| crystal | symmetry | case | method | result |
|---|---|---|---|---|
| monoclinic LiSnBr3 | P2_1/m, no. 11 | - | GGA-PBEsol | formation energy -1.19 eV per atom |
| rhombohedral BSiPN4 | R3, no. 146 | - | GGA-PBEsol | computed band gap 4.09 eV |
| monoclinic PbCdBr2I2 | C2/m, no. 12 | +2.25% shear strain between [010] and [001] | GW (G0W0 from HSE06) | computed smallest direct gap 4.277 eV |
| orthorhombic SrCuO2 | Cmcm, no. 63 | +3.6% shear strain between [010] and [001] | PET-OMat-S (machine-learned potential) | lowest optical phonon at the zone centre (negative if imaginary) 83.56 cm⁻¹ |